Calculations on ZrNO4 [P-1] with r²SCAN+rVV10 yield a formation energy per atom of -1.97 eV atom⁻¹. Calculations on In2Ge3Sb2 [P3] with r²SCAN+rVV10 yield a formation energy per atom of -0.04 eV atom⁻¹. Calculations on Nb2FeC [R-3m] with DFT (PBEsol) yield a formation energy per atom of -0.20 eV atom⁻¹. With r²SCAN+rVV10, we obtain for Mg2Fe2Se5 [P2/c, monoclinic] a formation energy per atom of -0.81 eV atom⁻¹. Calculations on Mn2IrPd3Zn3 [P-1, triclinic] with DFT (r2SCAN) yield a formation energy per atom of -0.50 eV atom⁻¹. Calculations on ZrNb5C5 [C2/m, monoclinic] with DFT (r2SCAN) yield a formation energy per atom of -0.71 eV atom⁻¹. With DFT (r2SCAN), we obtain for Mn2IrPt [P4/mmm] a formation energy per atom of -0.58 eV atom⁻¹. With r²SCAN+rVV10, we obtain for V6Rh7Bi7 [P1, triclinic] a formation energy per atom of -0.12 eV atom⁻¹.